First-principles data

Within BLYP, AgYSrSSe2 (space group Cmcm, orthorhombic) is found to have a cell volume per atom of 26.7 Å³/atom.

Zr4Al4TeSe3 (space group I4mm, tetragonal) was studied in DFT (PBEsol), where its cell volume per atom equals 20.7 Å³/atom.

AlAg2BSe4 (space group I-4, tetragonal) was studied in MACE-MPA-0 (machine-learned potential), where its cell volume per atom equals 22.5 Å³/atom.

Within DFT (r2SCAN), zinc cadmium oxide (ZnCdO2) (space group Cm, monoclinic) is found to have a cell volume per atom of 13.8 Å³/atom.

intermetallic BaSr3Au4Sn4 (space group C2/m, monoclinic) was studied in PET-MAD-S 1.6 (machine-learned potential) (remark: doubtful: it relaxed to a cell whose proportions differ from the given one's by over 8%), where its cell volume per atom equals 29.4 Å³/atom.

Within DFT-LDA, Al2Ga3N2Sb3 (space group Cm, monoclinic) is found to have a cell volume per atom of 19.7 Å³/atom.

intermetallic Fe6AlGa (space group Amm2, orthorhombic) was studied in PET-OMat-S (machine-learned potential), where its cell volume per atom equals 12.1 Å³/atom.

Within DFT (PBEsol), intermetallic Ti5MoRu4 (space group P4/mmm, tetragonal) is found to have a cell volume per atom of 14.4 Å³/atom.